Tl2GeS3 in P-1, n-type carriers / r2SCAN + spin-orbit coupling / highest power factor over relaxation time (300 K): 16 ×10¹⁰ W/(m K² s) / highest power factor over relaxation time (600 K): 33 ×10¹⁰ W/(m K² s) / highest power factor over relaxation time (900 K): 40 ×10¹⁰ W/(m K² s)
MgZnTe2 in Pmn21, free holes / HSE06 + spin-orbit coupling / highest power factor over relaxation time (300 K): 5.9 ×10¹⁰ W/(m K² s) / highest power factor over relaxation time (600 K): 17 ×10¹⁰ W/(m K² s) / highest power factor over relaxation time (900 K): 29 ×10¹⁰ W/(m K² s)
Sr3In2O6 in I4/mmm, n-type carriers / r2SCAN + spin-orbit coupling / highest power factor over relaxation time (300 K): 2.6 ×10¹⁰ W/(m K² s) / highest power factor over relaxation time (600 K): 7.5 ×10¹⁰ W/(m K² s) / highest power factor over relaxation time (900 K): 13 ×10¹⁰ W/(m K² s)
weberite-type La3TaO7, n-type carriers / r2SCAN + spin-orbit coupling / highest power factor over relaxation time (300 K): 11 ×10¹⁰ W/(m K² s) / highest power factor over relaxation time (600 K): 18 ×10¹⁰ W/(m K² s) / highest power factor over relaxation time (900 K): 23 ×10¹⁰ W/(m K² s)
Cs2PbCl6 in Fm-3m, electrons / r2SCAN + spin-orbit coupling / highest power factor over relaxation time (300 K): 2.7 ×10¹⁰ W/(m K² s) / highest power factor over relaxation time (600 K): 7.3 ×10¹⁰ W/(m K² s) / highest power factor over relaxation time (900 K): 12 ×10¹⁰ W/(m K² s)
GaTeCl in Pnnm, holes / r2SCAN + spin-orbit coupling / highest power factor over relaxation time (300 K): 3.6 ×10¹⁰ W/(m K² s) / highest power factor over relaxation time (600 K): 11 ×10¹⁰ W/(m K² s) / highest power factor over relaxation time (900 K): 20 ×10¹⁰ W/(m K² s)
Rb2Sr(SeO4)2 in R-3m, electrons / HSE06 + spin-orbit coupling / highest power factor over relaxation time (300 K): 2.9 ×10¹⁰ W/(m K² s) / highest power factor over relaxation time (600 K): 7.8 ×10¹⁰ W/(m K² s) / highest power factor over relaxation time (900 K): 14 ×10¹⁰ W/(m K² s)
Hf(AsO4)F in C2/m, n-type carriers / r2SCAN + spin-orbit coupling / highest power factor over relaxation time (300 K): 12 ×10¹⁰ W/(m K² s) / highest power factor over relaxation time (600 K): 25 ×10¹⁰ W/(m K² s) / highest power factor over relaxation time (900 K): 33 ×10¹⁰ W/(m K² s)